{"compound": "Cd2SSe", "space_group": "Cm", "system": "-1% biaxial strain in the (100) plane", "method": "GGA-PBE", "calculated direct band gap [eV]": 0.709}
{"compound": "WReS3Se", "space_group": "P3m1", "method": "LDA", "magnetic moment [μB/atom]": 0.08}
{"compound": "hcp Sc", "space_group": "P63/mmc", "system": "+0.75% biaxial strain in the (10-10) plane", "method": "r²SCAN", "N(E) within ~0.2 eV of EF [states/eV per atom]": 1.966, "Fermi-surface average of vF [10⁵ m/s]": 2.321, "strain-induced change in total energy [meV atom⁻¹]": 0.935, "mean biaxial stress (tension positive) [GPa]": 0.744}
{"compound": "Hf3SiGe2O12", "space_group": "P2", "method": "GGA-PBE", "calculated band gap [eV]": 4.33}
{"compound": "Ti4Co5Ni", "space_group": "P4/mmm", "system": "+1% (110) biaxial strain", "method": "GGA-PBE", "N(E) within ~0.2 eV of EF [states/eV per atom]": 1.045, "electron spin polarization in an energy window around EF [%]": 31.01, "largest local spin magnetic moment μ_spin [Bohr magnetons]": 0.983}
{"compound": "Ga4Al2PAs5", "space_group": "Cm", "system": "+3% biaxial strain in the (100) plane", "method": "PET-OMat-S (machine-learned potential)", "strain-induced change in total energy [meV atom⁻¹]": 18.09, "mean biaxial stress (tension positive) [GPa]": 3.972}
{"compound": "GeMoS4", "space_group": "Imma", "method": "GGA-PBEsol", "ΔEf [eV atom⁻¹]": -0.44}
{"compound": "Cu2RhCoAl4", "space_group": "P4/mmm", "method": "RPBE", "electron spin polarization in an energy window around EF [%]": -18.65, "largest local spin magnetic moment μ_spin [Bohr magnetons]": 0.552}
{"compound": "Na2H2OS", "space_group": "Pm", "system": "uniaxial strain ε = +1.6% along [001]", "method": "GGA-PBEsol", "calculated band gap [eV]": 2.73}
{"compound": "L10 NiPt", "space_group": "P4/mmm", "system": "collinear AFM, moments changing sign from one (100) plane to the next", "method": "GGA-PBEsol", "volume per atom [Å3/atom]": 12.7}
{"compound": "MgCdZn2S4", "space_group": "P3m1", "system": "uniaxial strain ε = +1.5% along [0001]", "method": "GGA-PBEsol", "lattice constant a [Å]": 3.895, "c-axis lattice parameter [Å]": 13.08, "crystal density [g/cc]": 3.823, "mean nearest-neighbor separation [Å]": 2.368, "shortest S–X distance (X in the first shell) [Å]": 2.325, "maximum distance from S to its first-shell neighbors [Å]": 2.523}
{"compound": "CuCrAsBr", "space_group": "R3m", "method": "GGA-PBE", "calculated band gap [eV]": 0.48}